First-principles data

formula & method & remark & reaction energy (electronic) [eV] & free energy of reaction, ΔG$_{r}$, at 200 °C and a partial pressure of 1 bar for each gas [eV] & free energy of reaction, ΔG$_{r}$, at 300 °C and a partial pressure of 1 bar for each gas [eV] & free energy of reaction, ΔG$_{r}$, at 400 °C and a partial pressure of 1 bar for each gas [eV] \\
\hline
the reaction Ir(CH2CHCH2)(CO)3(g) + 1/4 O2(g) → Ir(s) + CH2CCH2(g) + 3 CO(g) + 1/2 H2O(g) & RPBE//rev-vdW-DF2 & this method missed its lab check, putting depositions too far uphill & 1.89 & -0.59 & -1.05 & -1.51 \\
reaction Ti(N(CH3)2)3Cp(g) + SiCl4(g) → TiSi(s) + 4 C2H4(g) + 3 HCN(g) + 4 HCl(g) & RPBE//rev-vdW-DF2 & this method missed its lab check, putting depositions too far uphill & 8.74 & 1.22 & -0.15 & -1.52 \\
reaction Ta(N(CH3)2)5(g) + 2 SiH3N(CH3)2(g) → TaSi2(s) + 7 CH3NCH2(g) + 13/2 H2(g) & optB88-vdW//rev-vdW-DF2 & this method missed its lab check, putting depositions too far uphill & 8.77 & 0.39 & -1.07 & -2.55 \\
reaction NiCp2(g) → Ni(s) + 5 C2H2(g) & r2SCAN+rVV10//rev-vdW-DF2 & this method missed its lab check, putting depositions too far uphill & 10.49 & 6.86 & 6.19 & 5.52 \\